* V-Nb-Ga compound V2NbGa2 [P4/mbm]: BLYP density of electronic states g(E) within roughly 0.2 eV on either side of the Fermi level 0.543 states/eV per atom
* ZrMoWO8 [Cm], +0.75% uniaxial strain along [010]: HSE06 calculated smallest direct gap 4.221 eV